Calculated properties

* Ir(CH<sub>2</sub>CHCH<sub>2</sub>)(CO)<sub>3</sub>* → Ir(CH<sub>2</sub>CHCH<sub>2</sub>)(CO)<sub>2</sub>* + CO* on Ir(211) precovered with 7.7 O atoms/nm², 1.82 nm² cell: rev-vdW-DF2 iridium-carbon distance in the activated complex (bond being broken) 2.28 Å, transition-state imaginary-mode wavenumber with immobile slab atoms, sign dropped 73 cm-1, q<sub>Bader</sub>(ads) at the TS -0.15 e, E<sub>ZPE</sub>(TS) − E<sub>ZPE</sub>(IS) -0.05 eV